Task: estimate the HSE06 result for Na interstitial near the SiO2/Si3N4 interface (distance to interface 2 = 4.4 Å, in a-Si3N4, CN(N) = 4 at q = +1, CN(N) = 4 at q = -1) (remark: one site in one model; shallow levels aren't counted).
Answer: preferred charge state for a Fermi level at the valence band top of amorphous Si3N4 1 e and charge state of lowest formation energy at the conduction band minimum of amorphous Si3N4 -1 e